| compound | case | method | remark | backward activation energy E_a,b (adsorbed products as reference) [eV] |
|---|---|---|---|---|
| α-cristobalite SiO2(101) surface with 4.9 single silanols/nm² | etch step (*CH2)SiF3 + HF(g) + NH3(g) → *CH3 + NH3(g) + SiF4(g) (HF breaking the last Si-C back bond, with NH3 as the proton's relay), 1.63 nm² supercell | HSE06-D3(BJ)//r2SCAN+rVV10 with a ωB97M-V cluster correction | r2SCAN+rVV10 missed its lab check on barriers; a barrierless path may exist; a higher saddle may lie on the way; the saddle covers only a later part of the step; the saddle covers only part of the step | 1.71 |